Simulation summary

crystal & space group & case & method & distance from the Nb atom to its nearest neighbour, O (charge +3) [Å] & displacement of the Nb atom from the lattice site (charge +3) [Å] & distance from the Nb atom to its nearest neighbour, O (charge +2) [Å] & displacement of the Nb atom from the lattice site (charge +2) [Å] & distance from the Nb atom to its nearest neighbour, O (charge +1) [Å] & displacement of the Nb atom from the lattice site (charge +1) [Å] \\
\hline
wurtzite beryllium oxide & P6$_{3}$mc, #186 & $\mathrm{Nb_{Be}}$ center & DFT-HSE06 & 1.83 & 0.21 & 1.84 & 0.26 & 1.95 & 0.24 \\